{"formula": "bare Ir(111)", "case": "ordered monolayer of the phosphonic acid C12H24F3O3P (R-PO(OH)2 → RPO3H* + ½ H2, R = 12,12,12-trifluorododecyl), 3.14 molecules per nm², 1 per cell", "xc": "rev-vdW-DF2", "remark": "not checked against measurements", "work function of the uncoated surface [eV]": 5.79}
{"formula": "clean aluminum (111) surface", "case": "ordered monolayer of the alcohol C10H5F17O (R-OH → RO* + ½ H2, R = 1H,1H,2H,2H-perfluorodecyl), 3.63 molecules per nm², 1 per cell", "xc": "rev-vdW-DF2", "remark": "not checked against measurements", "work function of the uncoated surface [eV]": 4.27}